Computed values

r²SCAN predicts that an O atom (bonded to 3 In; to 2 In and 1 Zn without the defect; 3.83 Å from the defect) at interstitial H (charge -1; as a hydroxyl; nearest metals Zn at 2.4 Å, Zn at 2.4 Å, In at 2.6 Å, In at 2.7 Å and Zn at 2.7 Å) in amorphous In-Zn oxide (In:Zn = 1:2) (remark: such values missed their lab check; a learned potential made the glass; it may ionize in a larger cell; metals trap two of the electrons, and in HSE06 such forms are almost never as stable as charge +1; includes a lasting rearrangement of the glass) has a ¹⁷O QCC (C_Q) of -5.89 MHz and a quadrupole asymmetry parameter η of 0.86.